Simulation summary

MACE-MPA-0 (machine-learned potential) predicts that Mn₂IrO₄ (P2/m) has an energy relative to the Cmmm order of 157.3 meV/atom. r²SCAN+D4 predicts that MgCd3O4 (Cmmm) (Immm order) has an energy relative to the Cmmm order of 0.000 meV/atom. DFT (r2SCAN) predicts that CsRbF₄ (I4₁/amd) has an energy relative to the Cmmm order of -29.24 meV/atom. DFT (r2SCAN) gives YTaBi₂O₈ (Cmm2) (remark: doubtful: the cells may differ in a second way, such as a distortion that only some of them made, so their differences needn't come from the stated change) an energy relative to the Cmmm order of -23.76 meV/atom.